Simulation summary

Formula; Symmetry; Case; Theory; Result
NaAgZnCl4; Imma; -; HSE06 hybrid DFT; calculated Eg 3.9 eV
Ga(NO2)(NO3)4; I-4; -; r2SCAN+rVV10 shifted to the HSE06 gap; "threshold energy for direct absorption of 1 per micrometer 3.86 eV; calculated E_onset − Eg 0.02 eV; threshold energy for direct absorption of 10 per micrometer 6.29 eV; absorption coefficient at 589 nm from direct transitions 0.00 per μm; ideal PCE at 0.5 μm absorber thickness (direct transitions only) 0.1 %"
RaMnF4; Cmc2_1; -; r2SCAN+U; abs(m_spin) on Mn (SOC) 4.20 μ_B
Ba3Gd(BO3)3; R-3; Gd-155 Mossbauer data; r2SCAN meta-GGA; mean IS (vs. SmPd3 source) 0.49 mm/s
BaSrCaSeO6; F-43m; -; r2SCAN shifted to the HSE06 gap; "long-wavelength refractive index 1.89; ε_inf 3.56; n(589 nm) 1.91; constringence 50; threshold energy for direct absorption of 1 per micrometer 5.27 eV; calculated E_onset − Eg 0.80 eV"
Bi6ZrO8(PO4)2; C2; -; r2SCAN shifted to the HSE06 gap+SOC; "principal refractive index at 589 nm (9° from a) 2.18; refractive index along the b axis at 589 nm 2.26; n (λ = 589 nm, E nearly ⊥ ab) 2.30"
Ta4CuSi; I422; -; r2SCAN meta-GGA; "plasma energy 3.45 eV; RMS Fermi velocity 3.71 ×10⁵ m/s; ρ0 × λ 16.3 ×10⁻¹⁶ Ω m²; ωp,min 2.79 eV; largest principal plasma frequency 4.50 eV; ρλ along the most favorable axis 9.45 ×10⁻¹⁶ Ω m²"
Sr3TiV2O9; C2; -; r2SCAN+U; V/N 12 Å3/atom
Ba6Au2HI3; C2/m; -; r2SCAN+rVV10; "Ba–H nearest-neighbor distance 3.10 angstrom; Ba–Au nearest-neighbor distance 3.20 angstrom; Ba–I nearest-neighbor distance 3.64 angstrom"
Na2CaMoF8; Pmmm; -; r2SCAN+U; "conduction-band effective mass along a 0.68 m0; electron m* (∥ b) 25 m0"
LaRu2GeAs; I4mm; -; r2SCAN meta-GGA; "electron occupation of the 4p subshell per arsenic atom 3.3; occupied As 4p band centre relative to EF -4.53 eV"
RbMn3O6; C2/m; -; r2SCAN+U; magnetization M 0.0 μ_B/atom
Rh3PdB2; Pm; -; r2SCAN meta-GGA; elastic stiffness C46 0.0 GPa
Y2ScRuGa3Ge2; Amm2; -; r2SCAN meta-GGA; "average Bader volume of Y 15.5 Å^3; average Bader volume of Sc 11.9 Å^3; average Bader volume of Ru 22.4 Å^3; average Bader volume of Ga 17.6 Å^3; average Bader volume of Ge 26.3 Å^3"
Ba2FeTiO6; P3m1; -; r2SCAN+U; "electron occupation of the 5p subshell per barium atom 5.9; occupied Ba 5p band centre relative to EF -10.90 eV; electron occupation of the 3d subshell per iron atom 5.7; occupied Fe 3d band centre relative to EF -5.99 eV; electron occupation of the 3d subshell per titanium atom 2.0; occupied Ti 3d band centre relative to EF -3.57 eV"
A-site-ordered perovskite YCu3Mn4O12; Im-3; -; r2SCAN+U; "ε″ (interband, 3 eV) 5.6; ε″ (interband, 5 eV) 5.2"